DFT results

VW6O12 [R3], double counting: following, kelvin: 600 by r2SCAN+DMFT at 600 K => DMFT magnetic-ion character of the band-edge states (lesser of the two edge values, 0 if there is no gap or a broad band defines it) 3 %
WBO3 [R-3c], double counting: following, kelvin: 600 by r2SCAN+DMFT at 600 K => DMFT magnetic-ion character of the band-edge states (lesser of the two edge values, 0 if there is no gap or a broad band defines it) 87 %